According to r²SCAN + Boltzmann transport with a constant mean free path, MAX-phase Ti2GeC (at the r2SCAN equilibrium geometry) (remark: this method missed its lab check; a component's sign depends on the scattering that is assumed) has an ordinary Hall effect (OHE) coefficient in a weak a-axis magnetic field at 295 K (negative for electrons) of -1.61 ×10⁻¹⁰ m³/C, a RH (ordinary, B → 0, B ∥ c, T = 295 K, negative if electron-like) of -2.02 ×10⁻¹⁰ m³/C and a low-field ordinary Hall constant at 295 K, averaged over field directions (positive if hole-like) of -1.75 ×10⁻¹⁰ m³/C.